With optB88-vdW//r2SCAN+rVV10, we obtain for the reaction Ru(dmbd)(CO)3 → Ru(dmbd)(CO)2* + CO* (Ru(dmbd)(CO)3 = tricarbonyl(2,3-dimethylbutadiene)ruthenium) at a full inhibitor layer of acetylacetone (enol) (bound by Hacac → C5H7O2* + ½ H2; 2.7 per nm²), less one molecule per cell, on Cu(111) (clean surface) (in-plane cell area 1.48 nm²) (remark: not checked against measurements; the inhibitors move aside, over an unknown barrier) a reaction energy (from the separated reactants to the adsorbed products) of -1.07 eV. Calculations on a Hf–P defect pair (Hf_Si–P_Si) in low quartz (SiO₂) (charge +1, atom: P with 4 O at 1.51 to 1.54 Å, part of the defect) with PBEsol ΔSCF on r2SCAN geometries (remark: such values missed their lab check, which had only other elements) yield a core-level P 2p binding-energy shift (relative to P on Si's site at charge +1) of -0.37 eV. Calculations on NiAl (CsCl-type) Σ7(321)[1̄11] STGB with Al substituted for Ni (boundary loaded with 3.26 solute atoms per nm²) with r2SCAN (remark: the solute changed the boundary's structure) yield a shortest Al-Ni distance of 2.39 Å, a shortest Al-Al distance of 2.55 Å and an expansion normal to the boundary, relative to the clean one of 0.27 Å. Calculations on a Si vacancy near the interface of Si4O5N2 on Si(001) (1.8 Å into the Si from interface 2, at a site bonded to 4 Si) with HSE06 (remark: one site in one model; shallow levels aren't counted; includes a wider rearrangement of the stack) yield a stable charge with the Fermi level at the VBM of Si of 0.00 e and a stable charge with the Fermi level at the CBM of Si of -1 e. With LDA, we obtain for Hf₀.₅Zr₀.₅O₂:Ge (polar orthorhombic, Pca2_1) with Ge on 6.25% of cation sites and 1.56% of O sites vacant, the vacancies uncompensated (fully relaxed, one Hf₁₅Zr₁₅Ge₂O₆₃ SQS, uniform shift-across (SA) switching path through Pbcm, O passing through the cation planes) (remark: the same calculation in r2SCAN+rVV10 missed its lab check; real films switch at far lower fields) an intrinsic coercive field from the path's steepest slope (forward) of 15.1 MV/cm and an intrinsic coercive field from the path's steepest slope (backward) of 14.1 MV/cm. Calculations on I interstitial migration in TiN in No. 225 (in its equilibrium configuration I kicks out a host N atom and occupies its site) with PBEsol on rescaled r2SCAN geometries (remark: not checked against measurements; the small cell strains the interstitial, raising its energy; the small cell strains the saddle, raising its energy; a lower path may have been missed) yield a migration barrier for diffusion in three dimensions (without zero-point energy) of 3.99 eV and a migration barrier for diffusion in three dimensions (with zero-point energy from r2SCAN) of 3.98 eV. With transition-state theory on r2SCAN+rVV10, we obtain for the reaction Mo(cht)(CO)3 → C10H7MoO3* + H* (by C-H scission; Mo(cht)(CO)3 = tricarbonyl(cycloheptatriene)molybdenum) at a full inhibitor layer of 3-hexyne (bound by hexyne → C6H9* + ½ H2; 3.4 per nm²), less one molecule per cell, on bare W(110) (1.48 nm² cell, gas at 10 Pa) (remark: not checked against measurements; from a constrained structure, not a true saddle; no path to this product was searched; other bonds change too; the top may be a constrained point on the way into the layer; with estimated vibrations) a log10 of the net rate per site in s⁻¹, ignoring competing reactions (150 °C) of -6.9, a log10 of the net rate per site in s⁻¹, ignoring competing reactions (250 °C) of -6.6 and a log10 of the net rate per site in s⁻¹, ignoring competing reactions (350 °C) of -6.2. With DD-r2SCAN, we obtain for a Ru-for-Zr substitution in monoclinic ZrO₂ (total magnetic moment 1 μB for q = -1 and 0 μB for q = -2) (remark: such values missed their lab check) an emission width at 0 K (electron capture at charge -1) of 0.50 eV. With r2SCAN+rVV10, we obtain for anatase (TiO₂)_8 containing 1 substitutional Si at Ti positions (P4̄2m symmetry, under stress-free conditions) (remark: not checked against measurements) a mean bond length of Ti of 1.940 Å, a shortest bond of Ti of 1.915 Å, an effective coordination number of Ti of 5.9, a largest displacement of Ti from its ideal site of 0.07 Å, a mean bond length of Si of 1.801 Å and a shortest bond of Si of 1.775 Å. With ωB97X-D3(BJ), we obtain for gaseous Co(SiCl3)(CO)3⁺ (doublet, cation of: tricarbonyl(trichlorosilyl)cobalt) a largest C-Co-Si angle of 161 degrees. Calculations on an interstitial O₂ molecule in a-InZnO with In:Zn = 5:1 (at a site beside a void where it rests at charge 0 as a triplet O2 molecule, with O bonded to In at 2.64 Å, and O bonded to In at 2.47 Å, Fermi level at the conduction band minimum, against O2 gas) with r2SCAN (remark: a learned potential made the glass; not checked against measurements, and a related check on crystals missed; without dispersion; one site in one model; includes a lasting rearrangement of the glass) yield a formation energy (charge -2) of 0.29 eV. Calculations on an In-for-Be substitution in wurtzite BeO (+1 charge state, 1 × 10²⁰ defects per cm³, excluding scattering by free carriers, isotropic average) with HSE06 (partly with r2SCAN force constants) + T-matrix and Boltzmann transport (remark: the same calculation in r2SCAN missed its lab check on dopants that give free carriers; the defect's scattering is probably a little low; from a small supercell, whose images affect the defect strongly) yield a lattice thermal conductivity at 200 K of 179 W/(m K), a lattice thermal conductivity at 400 K of 133 W/(m K) and a lattice thermal conductivity at 600 K of 98.0 W/(m K). With r2SCAN, we obtain for low-density amorphous InGaZnO₄ (mass density 4.75 g/cm³) containing an H_i defect (structure 5, 168 atoms per cell) (remark: a learned potential made the glass; not checked against measurements; the RPA puts such levels lower in energy) a transition level below conduction band (+1/-1, between each charge's most stable site, counting only the hydride at -1) of -0.60 eV and a transition level below conduction band (+1/-1, between each charge's most stable site) of -0.55 eV. With ωB97X-D3(BJ), we obtain for the gas-phase insertion TS for RhH(CO)₄ + SiH₂ → Rh(SiH₃)(CO)₄ (S = 0 pathway, step 2 of 2) a magnitude of the imaginary frequency of 106 cm-1 and a total Hirshfeld charge on the first reactant's atoms of 0.22 e. With r2SCAN, we obtain for O interstitial in amorphous Ga₂O₃ (charge 0, as a peroxide ion, with O bonded to Ga at 1.89 Å, Ga at 2.02 Å, and O bonded to Ga at 1.88 Å, Ga at 2.05 Å) (remark: a learned potential made the glass) a O-O bond length of 1.498 Å, a highest harmonic wavenumber of the defect's atoms, with the host held of 909 cm-1 and a mean Bader charge of that O of -0.71 e. With ωB97M-V//ωB97X-D3(BJ), we obtain for an intermediate in the gas-phase exchange of ligands between AlCl₃ and AlH₃ to give AlHCl₂ and AlH₂Cl (on the singlet surface, new bonds made with the old ones still present) (remark: not checked against measurements) an enthalpy at 298 K relative to the separated reactants of -132.6 kJ/mol.